First-principles data

bare monoclinic HfO2(-111), Cl atom (in Cl5W; bonded to W, and to Hf of the surface; one of 2 alike) of reacted WCl6 (split into Cl5W (on Hf and O) and Cl (on Hf)), coverage 0.76 per nm²
functional: HSE06 ΔSCF on r2SCAN+rVV10 geometries
remark: its lab check passed, but had no case like this; other products may be lower
binding energy E_b of the chlorine 2p3/2 level with respect to the vacuum level of the surface without adsorbates (calibrated to one measured line): 204.14 eV